First-principles data

Calculations on orthorhombic PdNiGe2 [No. 26] with DFT-PBEsol yield a V/N of 14.5 Å^3/atom.
Calculations on monoclinic Nb4As3N [No. 5] with DFT (r2SCAN) yield a V/N of 16.1 Å^3/atom.
With RPBE+D3, we obtain for cubic ordered InSb0.25As0.75 [No. 215] a V/N of 31.0 Å^3/atom.
With SevenNet-0 (machine-learned potential), we obtain for monoclinic HfZrTiN3 [No. 5] a V/N of 11.3 Å^3/atom.
With SevenNet-0 (machine-learned potential), we obtain for ScGaO3 [C2/m] a V/N of 12.2 Å^3/atom.
With optB88-vdW, we obtain for orthorhombic ordered ZnSe0.75Te0.25 [No. 38] a V/N of 25.6 Å^3/atom.
With MACE-MPA-0 (machine-learned potential), we obtain for hexagonal Co3Ge2 [No. 187] a V/N of 13.0 Å^3/atom.
With DFT-PBEsol, we obtain for Hf3ZrSn2O2 [C2] a V/N of 18.5 Å^3/atom.